First-principles data

HSE06 run on Mn-Al compound Mn3Al (space group Fm-3m) (remark: not the ground state) finished: magnetic moment = 3.11 μB/atom
MACE-MPA-0 (machine-learned potential) run on Nb-Cr-Co compound Nb2Cr3Co (space group R-3m) finished: Voigt–Reuss–Hill shear modulus = 72.51 GPa, Hill Young's modulus EH = 193.2 GPa, C11 = 290.9 GPa, C12 = 150.4 GPa, C13 = 136.5 GPa, C33 = 298.6 GPa
vdW-DF-cx run on cesium gallium hydride CsGaH4 (space group F-43m) finished: ΔEf = -0.30 eV atom⁻¹
r2SCAN run on ordered Ba0.5Ca0.5Se (space group P4/mmm) finished: crystal density = 4.342 g/cm³, average nearest-neighbor distance ⟨dNN⟩ = 3.174 angstrom, Ba–neighbour distance averaged over the 6 closest atoms = 3.177 angstrom, Ca–neighbour distance averaged over the 6 closest atoms = 3.177 angstrom
DD-r2SCANH run on Ba2AuO2F (space group R-3m) finished: theoretical energy band gap = 4.53 eV
r2SCAN run on LaAsS2 (space group Cm) finished: ΔEf = -1.46 eV atom⁻¹
r2SCAN run on wurtzite MgSe (space group P63mc), -4.5% biaxial strain in the (10-10) plane, other dimensions held finished: lowest zone-center optical phonon frequency (negative if imaginary) = 49.93 cm-1
r2SCAN run on germanium diarsenide (space group Pa-3) finished: density of electronic states g(E) within roughly 0.4 eV on either side of the Fermi level = 0.333 states/eV per atom
PBEsol run on SrMg2As2O8 (space group R-3) finished: C13 = 37.02 GPa, C33 = 61.14 GPa, C44 = 42.32 GPa, ν_VRH = 0.233, polycrystalline longitudinal sound velocity = 5.368 km s⁻¹, aggregate shear-wave velocity VS = 3.167 km s⁻¹
rMS-RPBEl run on Y-Au-Ga compound Y3Au2Ga (space group P4/mmm), uniaxial strain ∥ [100]: +0.75% finished: density of electronic states g(E) within roughly 0.2 eV on either side of the Fermi level = 0.549 states/eV per atom, strain energy Es = 0.341 meV per atom, tension-positive uniaxial stress = 0.509 GPa
MACE-MPA-0 (machine-learned potential) run on barium magnesium oxide Ba3MgO4 (space group Cmmm) finished: mean atomic volume = 19.5 Å^3/atom
HSE06 run on TaNi2Ag (space group P4/mmm) finished: lowest zone-center optical phonon frequency (negative if imaginary) = 94.67 cm-1